ordered Cu2Cd0.5Zn0.5SnS4 (P-42m, no. 111) was studied in r²SCAN, where its highest polar longitudinal frequency equals 356 cm-1.
ordered ZnSn0.5Si0.5N2 (Pmn21, no. 31) was studied in r²SCAN, where its rms displacement along one axis at 0 K (Zn) equals 0.040 Å, its rms displacement along one axis at 0 K (Sn) equals 0.031 Å, its rms displacement along one axis at 0 K (Si) equals 0.039 Å and its rms displacement along one axis at 0 K (N) equals 0.050 Å.
ordered Cs0.5Li0.5NH2SO3 (P-1, no. 2) was studied in r²SCAN, where its electron Frohlich coupling equals 3.91, its electron polaron binding equals 142 meV, its electron polaron mass equals 1.3 m_e, its hole Frohlich coupling equals 15.9 and its mean longitudinal polar phonon equals 34 meV.
Sc3PtAl3Ge2 (P-62m) was studied in PBEsol + spin-orbit coupling, where its highest phonon energy equals 47 meV.
GaNb4C2 (R-3m, no. 166) was studied in r²SCAN, where its phonon-limited resistivity at 300 K equals 26 μΩ cm.
Zn2MgAs2 (P-3m1, no. 164) was studied in r²SCAN, where its isochoric specific heat at 298 K equals 0.390 J/(g K).
Within HSE06 + spin-orbit coupling, In5AgSe4S4 (P-42m, no. 111) is found to have a undoped Seebeck coefficient with scattering by density of states (900 K) of -634 μV/K.
Within r2SCAN+U, NiTm2BaO5 (Immm, no. 71) is found to have a rms displacement along one axis at 298 K (Ba) of 0.087 Å, a rms displacement along one axis at 298 K (Tm) of 0.061 Å, a rms displacement along one axis at 298 K (Ni) of 0.071 Å and a rms displacement along one axis at 298 K (O) of 0.086 Å.
PdMgEu (Pnma, no. 62) was studied in GGA-PBEsol, where its electron phonon coupling lambda (carriers by spin, minority) equals 0.18 and its transport electron phonon coupling (carriers by spin, minority) equals 0.18.
Within r²SCAN, Cd5OS4 (I-4m2, no. 119) is found to have a strongest infrared line of 233 cm-1, a strongest infrared line's intensity of 1551 km/mol, a total infrared intensity of 3560 km/mol and a highest polar longitudinal frequency of 395 cm-1.
Within r²SCAN, YCa2SbO6 (Pc, no. 7) (remark: signs depend on the cell's orientation) is found to have an ions' part of the Pockels coefficient (r23) of -2.90 pm/V, an ions' part of the Pockels coefficient (r11) of -1.56 pm/V, an ions' part of the Pockels coefficient (r13) of 1.29 pm/V, an ions' part of the Pockels coefficient (r21) of 1.21 pm/V, an ions' part of the Pockels coefficient (r42) of -0.78 pm/V and an ions' part of the Pockels coefficient (r31) of 0.80 pm/V.
Within r²SCAN, BaCaSn (Pnma) (at 600 K) is found to have a frequency below which heat is carried (50%) of 34 cm-1 and a frequency below which heat is carried (90%) of 70 cm-1.